Cd2In2O5 [R3m], neutral In vacancy (5-fold site), 36-atom cell; r2SCAN meta-GGA; total spin magnetic moment of the cell: 3 μ_B; max. atomic spin moment m<sub>s</sub>: 0.461 μ_B
Ta<sub>2</sub>CrFe<sub>2</sub>Ru [C2/m]; SevenNet-l3i5 (machine-learned potential); ΔH<sub>f</sub>: -0.20 eV per atom
Tb<sub>2</sub>Pd<sub>2</sub>In (100) surface [P4/mbm], 3.8 Å thin film; PBEsol+SOC; magnetic moment: 2.30 μB/atom
VTaC<sub>2</sub> [C2/m]; r2SCAN meta-GGA; ΔH<sub>f</sub>: -0.64 eV per atom
MgLaAgIn (110) surface [F-43m], 10.3 Å thin film; HSE06 hybrid DFT (remark: doubtful: it includes the strain energy of another functional's geometry); E<sub>surf</sub>: 0.85 J m-2
BaMgAl<sub>2</sub>Si (100) surface [Imm2], 9.0 Å thin film; r2SCAN meta-GGA; mean distance to the closest neighbouring atom: 2.761 Å; height difference between the highest and lowest nuclei in the film: 7.206 Å; shortest nearest-neighbor distance: 2.516 Å
Ta3NbO10 [Pm]; rSCAN (remark: doubtful: it includes the strain energy of another functional's geometry); ΔH<sub>mix</sub> relative to Ta<sub>2</sub>O<sub>5</sub> (Pbam) and Nb<sub>2</sub>O<sub>5</sub> (Pbam): 0.315 meV/atom
PdNb2Se6 [C2/m], As substituting for Se (site 2 of 3), 1 in 30; r²SCAN+D3(BJ); N(E) within ~0.4 eV of E<sub>F</sub>: 0.219 states/eV per atom
Hf<sub>6</sub>Fe<sub>5</sub>Ni (001) surface [Immm], 6.6 Å thin film; mBEEF (remark: doubtful: it includes the strain energy of another functional's geometry); E<sub>surf</sub>: 2.24 J m-2
RuCoNi<sub>2</sub> (11-20) surface [R-3m], 3.8 Å thin film; DFT (PBEsol); magnetic moment: 0.86 μB/atom
RuBiSb (010) surface [P2<sub>1</sub>/c], 13.6 Å thin film; DFT (PBEsol) (remark: doubtful); work function Φ: 4.51 eV
ordered AmAs<sub>0.25</sub>P<sub>0.75</sub> [Pm-3m]; HSE06 hybrid DFT; magnetic moment: 3.00 μB/atom